Calculated properties

| formula | case | theory | remark | result |
|---|---|---|---|---|
| tetragonal (P42/nmc) Hf0.5Zr0.5O2 with N on 3.12% of the anion sites and compensating vacancies on 1.56% of the O sites | stress-free, one quasi-random Hf16Zr16O61N2 cell | r2SCAN+rVV10 | - | effective number of nearest neighbors of Hf 6.6; average bond length of Hf 2.138 Å; effective number of nearest neighbors of Zr 6.7; average bond length of Zr 2.160 Å; effective number of nearest neighbors of O 3.4; average bond length of O 2.148 Å |
| Ruddlesden–Popper (RP) compound Sr2HfO4 | (001)-oriented film under +2% biaxial strain, space group P42/ncm | r2SCAN+rVV10 | not checked against measurements | effective number of neighbours coordinating hafnium 6; largest hafnium shift from the ideal position 0.00 Å; largest oxygen shift from the ideal position 0.43 Å |